r2SCAN meta-GGA run on Ga2SbP (space group I-42d), (101) surface finished: surface energy per unit area = 0.88 J/m2
r2SCAN+rVV10 run on potassium plumbite (space group P-1, triclinic), (01-1) slab finished: surface energy per unit area = 0.24 J/m2
r2SCAN meta-GGA run on sulvanite copper niobium sulfide, (311) slab (remark: may be polar) finished: surface energy per unit area = 0.65 J/m2
r2SCAN meta-GGA run on Lu12Y11AgO24(O2)12 (space group Cm, monoclinic), (001) slab finished: surface energy per unit area = 1.05 J/m2